With DFT (LDA), we obtain for TiNi5 in Cmmm (remark: doubtful: it includes the strain energy of another functional's geometry) a formation energy per atom of -0.33 eV per atom.
Calculations on Zn4CdS3Se2 in R3m with DFT-PBEsol (remark: doubtful) yield a relative permittivity εr (electronic contribution, averaged over directions) of 6.673 and a static refractive index n(0) averaged over directions of 2.583.
Calculations on AlCu2Co2 in I4/mmm with DFT-PBEsol (remark: without LO-TO splitting) yield a top zone-centre optical mode of 331 cm-1.
Calculations on Al3GaB2P6 in P3m1 with DFT-PBEsol yield a mh* (harmonic average over directions) of 0.369 m_e, an arithmetic mean of the Voigt and Reuss shear moduli of 57.20 GPa, an E_Hill of 144.0 GPa, an elastic stiffness constant C11 of 173.5 GPa and an elastic stiffness constant C12 of 55.38 GPa.
With DFT (LDA), we obtain for Bi2KCsO5 in P1 an electron effective mass of 1.27 m_e.
With PET-OMAD-S+D3(BJ) (machine-learned potential), we obtain for Sr2SCl2 in R-3m (constrained to the Sr2SBr2 lattice) a min. optical phonon freq. at Γ (imag. as negative) of 67.25 cm-1.
With HSEsol, we obtain for SrCaO2 in I41/amd (-3% uniaxial strain along [110]) a calculated lowest direct bandgap of 4.881 eV.
Calculations on RhCdTlCl6 in P312 with SCAN+rVV10 yield an electron effective mass of 1.10 m_e.
With hybrid DFT (HSE06), we obtain for AgCdPO4 in I-4 a calculated lowest direct bandgap of 3.595 eV.
Calculations on V2YGe2 in I4/mmm with WC yield a density of electronic states g(E) within roughly 0.2 eV on either side of the Fermi level of 0.409 states/eV per atom.
With PET-OMat-S (machine-learned potential), we obtain for SnCd2S4 in I-42m an arithmetic mean of the Voigt and Reuss shear moduli of 12.03 GPa, an E_Hill of 31.13 GPa, an elastic stiffness constant C11 of 33.77 GPa, an elastic stiffness constant C12 of 16.90 GPa, an elastic stiffness constant C13 of 22.67 GPa and an elastic stiffness constant C33 of 35.76 GPa.
Calculations on PdAuLaGe2 in I-4m2 with DFT (r2SCAN) yield a ρ(300 K) of 20.8 μΩ·cm.
With DFT-PBEsol, we obtain for Sn3NiBa in I4mm a density of electronic states g(E) within roughly 0.2 eV on either side of the Fermi level of 0.362 states/eV per atom, an unscreened plasma energy averaged over polarisation directions of 4.170 eV, a Drude ħω_p (ab-plane component) of 4.426 eV, a c-axis Drude plasma frequency of 3.604 eV, an orientationally averaged ρλ figure of merit of 18.96 10⁻¹⁶ Ω m² and an in-plane ρλ product of 17.03 10⁻¹⁶ Ω m².
With MACE-MPA-0 (machine-learned potential), we obtain for AlSc2Y3N6 in C2/m an average volume per atom of 12.8 A^3/atom.
With MACE-MPA-0 (machine-learned potential), we obtain for Ga3CuIn2O6 in C2/m (remark: without LO-TO splitting) a top zone-centre optical mode of 592 cm-1.
With DFT (r2SCAN), we obtain for NbO in Pm-3m (5 GPa) a ρ(300 K) of 16.9 μΩ·cm. In experiments on NbO (Pm-3m) at ambient pressure, the resistivity is 20 μΩ cm (300 K, approximate, NbOx with x 0.98 to 1.02).